initially bare 4H-SiC(11-20), after adsorbing 1.9 H per nm² (1.07 nm² cell) was studied in r2SCAN+rVV10, where its mean Bader charge (added H bonded to 1 C) equals 0.04 e and its mean H-C bond length (added H bonded to 1 C) equals 1.098 Å.
Within r2SCAN+rVV10, initially bare Rh(111), after adsorbing 5.4 S per nm² (0.75 nm² cell) (remark: r2SCAN+rVV10's magnetism here may be an artefact) is found to have a mean Bader charge (added S bonded to 3 Rh, in an fcc hollow) of -0.27 e and a mean S-Rh bond length (added S bonded to 3 Rh, in an fcc hollow) of 2.249 Å.